Computed values

With transition-state theory on optB88-vdW//r2SCAN+rVV10, we obtain for the reaction RuO4 → RuO4* (in which the surface's Si-N bond parts) at a full inhibitor layer of 2,2,6,6-tetramethyl-3,5-heptanedione (enol) (bound by Hthd + NH2* → C11H19O2* + NH3; 1.7 per nm²), less one molecule per cell, on amorphous Si3N4 with 4.3 NH2 and 4.3 NH per 100 Å² of surface (1.16 nm² periodic slab, gas held at 10 Pa) (remark: not checked against measurements; from a constrained structure, not a true saddle; its edge-sharing tetrahedra may be unusually reactive; one patch of a glass that a learned potential made; the reference layer relaxed to a lower form; the slab has a lower form; with estimated vibrations) a log10 of the surface reaction rate constant relative to the adsorbed state, k in s⁻¹, T = 250 °C of -30.5.
With transition-state theory on optB88-vdW//r2SCAN+rVV10, we obtain for the reaction Mo(CO)6 → Mo(CO)5* + CO at a full inhibitor layer of pivalic acid (bound by tBuCOOH + OH* → C5H9O2* + H2O; 3.6 per nm²) on amorphous Al2O3 with 7.2 OH per nm² (1.11 nm² cell, gas at 10 Pa) (remark: not checked against measurements; from a constrained structure, not a true saddle; one patch of a glass that a learned potential made; the slab has a lower form; with estimated vibrations) a log10 of the surface reaction rate constant relative to the adsorbed state, k in s⁻¹, T = 250 °C of -45.9.
With transition-state theory on optB88-vdW//r2SCAN+rVV10, we obtain for the reaction [C5H7O2]* + HfCp(OMe)3 → OMe* + [C5H7O2]Hf(C5H5)(OMe)2* (HfCp(OMe)3 = (cyclopentadienyl)trimethoxohafnium) at a full inhibitor layer of acetylacetone (enol) (bound by Hacac → C5H7O2* + ½ H2; 2.7 per nm²) on bare (110) face of tungsten (1.48 nm² periodic slab, gas held at 10 Pa) (remark: not checked against measurements; with estimated vibrations) a log10 of the surface reaction rate constant relative to the adsorbed state, k in s⁻¹, T = 250 °C of -14.3.
With transition-state theory on rev-vdW-DF2//r2SCAN+rVV10, we obtain for the reaction O-[C4H12NSi]* + MoCl5 → O-MoCl4* + [C4H12NSi]Cl at a full inhibitor layer of bis(dimethylamino)dimethylsilane (bound by SiMe2(NMe2)2 + H* → SiC4H12N* + C2H7N; 1.4 per nm²) on Cu2O(100) with a bridging OH density of 5.6 nm⁻², as a model of the native oxide on Cu (1.43 nm² periodic slab, gas held at 10 Pa) (remark: not checked against measurements; with estimated vibrations) a log10 of the surface reaction rate constant relative to the adsorbed state, k in s⁻¹, T = 400 °C of -1.1.
Calculations on the reaction HfCp(NMe2)3 → Hf(C5H5)(NMe2)2* + NMe2* (HfCp(NMe2)3 = (cyclopentadienyl)tris(dimethylamido)hafnium) at a full inhibitor layer of 1,2,4-triazole (bound by triazole → C2H3N3*; 3.8 per nm²), less one molecule per cell, on bare Ru(0001) (1.57 nm² cell, gas at 10 Pa) with transition-state theory on optB88-vdW//r2SCAN+rVV10 (remark: not checked against measurements; an unconfirmed saddle; with estimated vibrations) yield a log10 of the surface reaction rate constant relative to the adsorbed state, k in s⁻¹, T = 250 °C of -2.2.
With transition-state theory on rev-vdW-DF2//r2SCAN+rVV10, we obtain for the reaction [C11H19O2]* + Ru(EtCp)2 → EtCp* + [C11H19O2]Ru(EtCp) (Ru(EtCp)2 = bis(ethylcyclopentadienyl)ruthenium) at a full inhibitor layer of 2,2,6,6-tetramethyl-3,5-heptanedione (enol) (bound by Hthd + OH* → C11H19O2* + H2O; 1.4 per nm²) on amorphous SiO2 with 4.1 OH per nm² (1.45 nm² cell, gas at 10 Pa) (remark: not checked against measurements; a structure isn't fully relaxed; from a constrained structure, not a true saddle; one patch of a glass that a learned potential made; the reference layer relaxed to a lower form; the slab has a lower form; with estimated vibrations) a log10 of the surface reaction rate constant relative to the adsorbed state, k in s⁻¹, T = 250 °C of -66.9.
With transition-state theory on HSE06-D3(BJ)//r2SCAN+rVV10, we obtain for the reaction O-H* + MoO2Cl2 → O-MoOCl2(OH)* on amorphous TiO2 surface with an OH density of 4.1 nm⁻² (1.46 nm² periodic slab, gas held at 10 Pa) (remark: r2SCAN+rVV10 missed its lab check on sticking probabilities; a lower path may exist; one patch of a glass that a learned potential made; with estimated vibrations) a log10 of the surface reaction rate constant relative to the adsorbed state, k in s⁻¹, T = 250 °C of 1.3.
Calculations on the reaction BuCCH → C6H9* + H* (by C-H scission, with the H going to the surface's N; BuCCH = 1-hexyne) on bare TiN(100) (1.16 nm² cell, gas at 10 Pa) with transition-state theory on optB88-vdW//r2SCAN+rVV10 (remark: r2SCAN+rVV10 missed its lab check on sticking probabilities; with estimated vibrations) yield a log10 of the surface reaction rate constant relative to the adsorbed state, k in s⁻¹, T = 250 °C of 3.4.